Calculated properties

| Compound | Case | Method | Remark | Result |
|---|---|---|---|---|
| pre-reactive complex of the abstraction Zn(C2H5)2 + OH → Zn(CH3CH)(C2H5) + H2O in the gas phase | multiplicity: doublet | ωB97X-D3(BJ) | - | r(C–H) of the scissile bond 1.10 angstrom; Mayer bond order of the C–H bond broken in the reaction 0.95; O–H separation for the bond created by the reaction 2.80 angstrom; Mayer bond order of the O–H bond formed in the reaction 0.00 |
| gas-phase reaction Si(OCH3)3(CH2CH2CH3) + Si(O)(OSiH3)3 → Si(OCH3)3(CH2CHCH3) + Si(OH)(OSiH3)3 | second reactant: a molecular model of a non-bridging oxygen, which is an Si-O radical; surface modeled: silica | ωB97X-D3(BJ) | - | length of the reacting C–H bond in the first reactant 1.10 angstrom; Mayer bond order in reactant 1 of the C–H bond involved in the reaction 0.95; q_Hirshfeld(C) at the reaction site in the first reactant -0.07 e |
| the transition state of the gas-phase abstraction Mo(N(CH3)2)4 + H → Mo(CH3NCH2)(N(CH3)2)3 + H2 | doublet path | ωB97X-D3(BJ) | - | bond-breaking C···H distance 1.46 angstrom; Mayer bond order (MBO) of the C–H bond being broken 0.37; H–H bond-forming distance 1.07 angstrom; Mayer bond-order index for the developing H-H bond 0.37 |
| abstraction Si(OCH3)4(g) + H(g) → Si(OCH2)(OCH3)3(g) + H2(g) | - | ωB97X-D3(BJ) | - | length of the reacting C–H bond in the first reactant 1.10 angstrom; Mayer bond order in reactant 1 of the C–H bond involved in the reaction 0.97; q_Hirshfeld(C) at the reaction site in the first reactant -0.02 e |
| gaseous CH2 | name: methylene | ωB97X-D3(BJ) | - | centre-to-ligand C–H distance 1.081 angstrom; θ(H–C–H) 135 ° |
| gas-phase abstraction Ru(cymene)(chd) + H → Ru(cyclo[C(C(CH3)2)CHCHC(CH3)CHCH])(chd) + H2 | chd: 1,3-cyclohexadiene, cymene: p-cymene | ωB97X-D3(BJ) | - | length of the reacting C–H bond in the first reactant 1.10 angstrom; Mayer bond order in reactant 1 of the C–H bond involved in the reaction 0.92; Hirshfeld charge q_Ru in reactant 1 0.32 e; q_Hirshfeld(C) at the reaction site in the first reactant -0.03 e |
| the reactant complex of the gas-phase abstraction AlH(CH3)2 + NH2 → AlH(CH2)(CH3) + NH3 | doublet | ωB97X-D3(BJ) | - | r(C–H) of the scissile bond 1.10 angstrom; Mayer bond order of the C–H bond broken in the reaction 0.94; N–H separation for the bond created by the reaction 3.31 angstrom; Mayer bond order of the N–H bond formed in the reaction 0.00 |
| gas-phase abstraction Al(CH3CH(CH3)O)(CH3)2 + CH3 → Al(CH3CH(CH3)O)(CH2)(CH3) + CH4 | - | ωB97X-D3(BJ) | - | length of the reacting C–H bond in the first reactant 1.10 angstrom; Mayer bond order in reactant 1 of the C–H bond involved in the reaction 0.93; Hirshfeld charge q_Al in reactant 1 0.61 e; q_Hirshfeld(C) at the reaction site in the first reactant -0.31 e |
| the product complex of the gas-phase reaction Si(CH3)3(NHSi(CH3)3) + Si(O)(OSiH3)3 → Si(CH2)(CH3)2(NHSi(CH3)3) + Si(OH)(OSiH3)3 | doublet; second reactant: a molecular model of a non-bridging oxygen, which is an Si-O radical; surface modeled: silica | ωB97X-D3(BJ) | - | r(C–H) of the scissile bond 3.26 angstrom; Mayer bond order of the C–H bond broken in the reaction 0.00; O–H separation for the bond created by the reaction 0.98 angstrom; Mayer bond order of the O–H bond formed in the reaction 0.87 |
| transition state of the gas-phase abstraction Mo(PhEt)2 + OH → Mo(cyclo[C(CHCH3)CHCHCHCHCH])(PhEt) + H2O | doublet path; PhEt: ethylbenzene | ωB97X-D3(BJ) | - | bond-breaking C···H distance 1.29 angstrom; Mayer bond order (MBO) of the C–H bond being broken 0.56; length of the developing oxygen–hydrogen bond 1.35 angstrom; Mayer bond order of the forming O-H bond 0.42 |
| gaseous CHFI⁺ | singlet, cation of: fluoroiodomethyl radical | ωB97X-D3(BJ) | - | R_C–H 1.094 angstrom; R_C–F 1.262 angstrom; R_C–I 1.960 angstrom; angle between the C–F and C–H bonds 115 °; angle between the C–F and C–I bonds 122 °; angle between the C–H and C–I bonds 123 ° |
| gas-phase abstraction Ni(acac)2 + CH3 → Ni(CH3C(O)CHC(CH2)O)(acac) + CH4 | acac: acetylacetonate | ωB97X-D3(BJ) | a ground state's spin is unsure | length of the reacting C–H bond in the first reactant 1.10 angstrom; Mayer bond order in reactant 1 of the C–H bond involved in the reaction 0.96; Hirshfeld charge q_Ni in reactant 1 0.42 e; q_Hirshfeld(C) at the reaction site in the first reactant -0.12 e |
| transition state of the gas-phase abstraction Ir(MeCp)(cod) + CH3 → Ir(cyclo[CH2CH2CHCHCH2CHCHCH])(MeCp) + CH4 | doublet path; cod: 1,5-cyclooctadiene | ωB97X-D3(BJ) | - | bond-breaking C···H distance 1.28 angstrom; Mayer bond order (MBO) of the C–H bond being broken 0.55; length of the developing carbon–hydrogen bond 1.44 angstrom; Mayer bond order of the forming C-H bond 0.49 |
| the transition state of the gas-phase abstraction Nb((CH3)3CN)(N(CH3)2)3 + H → Nb((CH3)3CN)(CH3NCH2)(N(CH3)2)2 + H2 | doublet path | ωB97X-D3(BJ) | - | bond-breaking C···H distance 1.25 angstrom; Mayer bond order (MBO) of the C–H bond being broken 0.63; H–H bond-forming distance 1.09 angstrom; Mayer bond-order index for the developing H-H bond 0.32 |
| product-side complex on the gas-phase pathway from SiCl3(CH2CH2CH3) + Si(O)(OSiH3)3 to SiCl3(CH2CH2CH2) + Si(OH)(OSiH3)3 | doublet; second reactant: a molecular model of a non-bridging oxygen, which is an Si-O radical; surface modeled: silica | ωB97X-D3(BJ) | - | r(C–H) of the scissile bond 2.17 angstrom; Mayer bond order of the C–H bond broken in the reaction 0.12; O–H separation for the bond created by the reaction 0.97 angstrom; Mayer bond order of the O–H bond formed in the reaction 0.89 |
| gas-phase H-atom attack on Cu(dmap)2 that leaves Cu(CH3N(CH2)CH2CH(CH3)O)(dmap) and releases H2 | dmap: 1-dimethylamino-2-propoxide | ωB97X-D3(BJ) | - | length of the reacting C–H bond in the first reactant 1.10 angstrom; Mayer bond order in reactant 1 of the C–H bond involved in the reaction 0.96; Hirshfeld charge q_Cu in reactant 1 0.57 e; q_Hirshfeld(C) at the reaction site in the first reactant -0.07 e |